{"compound": "Sr2Pd4GeAs3", "space_group": "P-4m2", "method": "r2SCAN", "small-sphere absorption in water over the 400–700 nm range [μm²/μm³]": 34, "small-sphere absorption in water over the 700–1350 nm range [μm²/μm³]": 5.9}
{"compound": "rhombohedral SrMgBiI", "space_group": "No. 166", "method": "r2SCAN shifted to the HSE06 gap with spin–orbit coupling", "refractive index at 589 nm (E ⊥ c)": 3.14, "refractive index along the c axis at 589 nm": 3.01}
{"compound": "orthorhombic Y2Zn2Ge3", "space_group": "No. 63", "method": "r2SCAN", "ε″ (interband, 3 eV)": 22, "ε″ (interband, 5 eV)": 7.9}
{"compound": "NASICON-type AgSn2(PO4)3", "method": "HSE06", "calculated minimum direct band gap [eV]": 4.41, "calculated energy gap including spin-orbit interaction [eV]": 4.33, "calculated direct gap Eg,dir with spin-orbit coupling included [eV]": 4.33}
{"compound": "Cr2MoO6", "space_group": "P42/mnm", "method": "r2SCAN with spin–orbit coupling", "Cr orbital magnetic moment (spin quantization axis along c) [μ_B]": -0.027, "orbital moment per Cr atom (M ∥ a) [μ_B]": -0.026}
{"compound": "monoclinic CuMgScTe3", "space_group": "No. 11", "method": "r2SCAN+rVV10", "E_hull [meV per atom]": 78, "cohesive energy per atom [eV/atom]": 3.83, "density [g/cc]": 5.67, "formation energy with SOC [eV/atom]": -0.873}
{"compound": "triclinic C10H14N3O8P", "space_group": "No. 2", "method": "r2SCAN+rVV10", "me* at 10° from [111] [m₀]": 27, "me* at 14° from [1−10] [m₀]": 47}
{"compound": "Sb2S3", "space_group": "P21/m", "method": "HSE06", "calculated bandgap [eV]": 1.45, "experimental value": "Sb2S3 (orthorhombic): band gap 1.7 eV (0 K, approximate)"}